{"formula": "S", "sg": "P3221", "case": "+1.5% biaxial strain in the (0001) plane", "xc": "r²SCAN+D3(BJ)", "unit-cell parameter a [Å]": 7.650, "c-axis lattice parameter [Å]": 4.352, "mass density [g/cm³]": 2.172, "average nearest-neighbour interatomic distance [Å]": 2.056, "minimum first-shell coordination distance d_min of S [Å]": 2.053, "maximum first-shell bond length around sulfur [Å]": 2.063, "experimental value": "unstrained S (rhombic α, Fddd): density = 2.07 g/cm³ (293 K)"}
{"formula": "AlBN2", "sg": "Amm2", "case": "at 2 GPa", "xc": "rev-vdW-DF2", "unit-cell parameter a [Å]": 5.357, "b-axis length [Å]": 2.782, "c-axis lattice parameter [Å]": 15.09, "mass density [g/cm³]": 2.917, "average nearest-neighbour interatomic distance [Å]": 1.573, "minimum first-shell coordination distance d_min of N [Å]": 1.427}
{"formula": "Li2TaNbP2Cl2", "sg": "P-6m2", "xc": "DFT (PBEsol)", "unit-cell parameter a [Å]": 3.340, "c-axis lattice parameter [Å]": 42.50, "mass density [g/cm³]": 5.104, "average nearest-neighbour interatomic distance [Å]": 2.464}
{"formula": "ordered Mg0.25Zn0.75O", "sg": "Cm", "case": "(100) in-plane biaxial strain of -1.2%", "xc": "DFT (PBEsol)", "unit-cell parameter a [Å]": 11.87, "b-axis length [Å]": 3.211, "c-axis lattice parameter [Å]": 5.534, "mass density [g/cm³]": 5.062, "average nearest-neighbour interatomic distance [Å]": 1.958, "minimum first-shell coordination distance d_min of Zn [Å]": 1.954}